Computed values

We ran r²SCAN+U+rVV10 on GaVSe2O8 (P21/c) and found that its shear elastic modulus is 29 GPa and its Young's modulus E is 71 GPa. We ran r²SCAN+rVV10 on lautite (CuAsS) and found that its shear elastic modulus is 34 GPa and its Young's modulus E is 90 GPa. When orthorhombic La2 O5 Zn2 (Pnma) is calculated with DFT-r2SCAN, the shear elastic modulus is 43 GPa and the Young's modulus E is 116 GPa. When rhombohedral I1 Sb2 Te1 (R3̄m) is calculated with r²SCAN+rVV10, the shear elastic modulus is 13 GPa and the Young's modulus E is 32 GPa. We ran r²SCAN+rVV10 on olivine-type Mg₂SnS₄ and found that its shear elastic modulus is 29 GPa and its Young's modulus E is 75 GPa. When trigonal Ba1 O6 Sb2 (P3̄1m) is calculated with r²SCAN+rVV10, the shear elastic modulus is 44 GPa and the Young's modulus E is 116 GPa. We ran DFT-r2SCAN on Ta5Re3 (Im-3m) and found that its shear elastic modulus is 129 GPa and its Young's modulus E is 335 GPa. When monoclinic In3 S2 Se2 (C2/m) is calculated with DFT-r2SCAN, the shear elastic modulus is 29 GPa and the Young's modulus E is 73 GPa. When Pt5Se4 (I4/m) is calculated with DFT-r2SCAN, the shear elastic modulus is 13 GPa and the Young's modulus E is 38 GPa. We ran DFT-r2SCAN on tetragonal Ba1 In6 Pd1 (P4/mmm) and found that its shear elastic modulus is 24 GPa and its Young's modulus E is 63 GPa. We ran DFT-r2SCAN on Eu2AsI (R-3m) and found that its shear elastic modulus is 22 GPa and its Young's modulus E is 52 GPa. We ran DFT-r2SCAN on orthorhombic Br3 Cs1 Sr1 (Pnma) and found that its shear elastic modulus is 7 GPa and its Young's modulus E is 19 GPa. When Sc2SO6 (P212121) is calculated with DFT-r2SCAN, the shear elastic modulus is 96 GPa and the Young's modulus E is 246 GPa. When tetragonal Hg1 Rb2 Se4 Sn1 (I4̄2m) is calculated with r²SCAN+rVV10, the shear elastic modulus is 14 GPa and the Young's modulus E is 35 GPa. We ran r²SCAN+rVV10 on Mg2GeSiN4 (Pmn21) and found that its shear elastic modulus is 92 GPa and its Young's modulus E is 234 GPa. We ran DFT-r2SCAN on monoclinic O6 Sc3 Y1 (P2₁/m) and found that its shear elastic modulus is 91 GPa and its Young's modulus E is 235 GPa. When rhombohedral B1 Se1 W1 (R3̄m) is calculated with r²SCAN+rVV10, the shear elastic modulus is 50 GPa and the Young's modulus E is 126 GPa. When orthorhombic Au8 Ge1 S6 (Pna2₁) is calculated with DFT-r2SCAN, the shear elastic modulus is 9 GPa and the Young's modulus E is 25 GPa. We ran r²SCAN+rVV10 on K6MgTe4 (P63mc) and found that its shear elastic modulus is 8 GPa and its Young's modulus E is 20 GPa. When Li2TiGeO5 (P4/nmm) is calculated with DFT-r2SCAN, the shear elastic modulus is 57 GPa and the Young's modulus E is 144 GPa. We ran DFT-r2SCAN on tetragonal Al1 In1 S4 Zn1 (I4̄) and found that its shear elastic modulus is 25 GPa and its Young's modulus E is 63 GPa. When monoclinic Au1 B1 Pd4 (C2/m) is calculated with DFT-r2SCAN, the shear elastic modulus is 41 GPa and the Young's modulus E is 112 GPa. When orthorhombic Cu2 O5 Y2 (Pnma) is calculated with r²SCAN+U, the shear elastic modulus is 53 GPa and the Young's modulus E is 137 GPa. We ran r²SCAN+rVV10 on InSbTe2 (R3m) and found that its shear elastic modulus is 15 GPa and its Young's modulus E is 37 GPa.